Calculated properties

Within DFT (PBEsol), BaSnO3 perovskite (biaxially strained (001) film, ε = -2%, space group I4/mcm) (remark: not checked against measurements) is found to have a lowest optical phonon frequency at q = 0 (20-atom cell, no non-analytic correction) of 91 cm-1 and a highest long-wavelength optical phonon frequency (20-atom cell, no longitudinal-transverse splitting) of 759 cm-1.
the reaction SiN(C(CH3)(NCH(CH3)2))(CH(CH3)2)* → iPr-amd* + Si* on Co/Si-terminated CoSi(100) (iPr-amd: N,N'-diisopropylacetamidinate) was studied in rev-vdW-DF2 (remark: this method missed its lab check; no saddle, as the path falls straight to the products), where its barrier along the proposed path, relative to the adsorbed reactant equals 0.11 eV.